Calculations on N2TeZr2 (P63/mmc) (at 15 GPa) with PBEsol yield a density of states within about 0.2 eV of the Fermi level of 0.091 states/eV per atom.
With LDA, we obtain for BaCuGe3 (I4mm) a volume of 20.1 Å³ per atom.
With r2SCAN, we obtain for ScTiW4 (F-43m) a lowest optical phonon at the zone centre (negative if imaginary) of 127.8 cm⁻¹.
With HSE06, we obtain for LaScNi2 (Amm2) a density of states within about 0.2 eV of the Fermi level of 0.524 states/eV per atom and a mean Fermi velocity of 4.245 10⁵ m/s.
With GAM, we obtain for CuScTe2 (P-421m) a formation energy of -0.37 eV per atom.
With PBEsol, we obtain for ordered In0.8Al0.2As (Imm2) (remark: without LO-TO splitting) a highest zone-center phonon of 336 cm⁻¹.
With HSE06+BSE, we obtain for thortveitite-type O7Sc2Si2 (-2.4% biaxial strain in the (001) plane) a binding energy of the lowest direct exciton of 1.113 eV, an energy of the lowest bright exciton of 5.953 eV and a refractive index at 589 nm with excitons of 1.869. In experiments on unstrained O7Sc2Si2 (thortveitite, C2/m), the refractive index is 1.809 (single crystal, at 589 nm, greatest principal value).
With M05-2X, we obtain for Cu2CdSiS4 (Pmn21) (-1.5% uniaxial strain along [010]) a calculated band gap of 5.03 eV. Experiment gives unstrained Cu2CdSiS4 (orthorhombic, Pmn21) a band gap of 2.45 eV.
With PET-MAD-S 1.6 (machine-learned potential), we obtain for AsB6N2P2Sb (P1) a formation energy of -0.19 eV per atom.
Calculations on Ga4MnRe3Si4 (I4mm) (+1.5% uniaxial strain along [110]) with PET-MAD-S 1.6 (machine-learned potential) yield a volume of 13.4 Å³ per atom.
Calculations on Hg4MgSe4Te2Zn (Cm) with r2SCAN (remark: doubtful: the gap is so narrow that the bands may be inverted) yield an electron effective mass of 0.04 electron masses.
With PET-OMat-S (machine-learned potential), we obtain for Fe2Rh6AlGa3 (I4mm) a formation energy of -0.55 eV per atom.
With HSE06+D3(BJ), we obtain for PtS3TeZr (P3m1) (remark: without LO-TO splitting) a highest zone-center phonon of 344 cm⁻¹.
With LDA, we obtain for ScSe (P63/mmc) (on the lattice of ScTe) a density of states within about 0.2 eV of the Fermi level of 0.857 states/eV per atom and a mean Fermi velocity of 3.005 10⁵ m/s.
Calculations on O6PtSr2Te (C2/m) with r2SCAN yield an electron effective mass of 2.29 electron masses.
Calculations on Cu3S4Sb (P-43m) (on the lattice of Cu3AsS4) with PET-OMAD-S (machine-learned potential) yield a lowest optical phonon at the zone centre (negative if imaginary) of 47.80 cm⁻¹.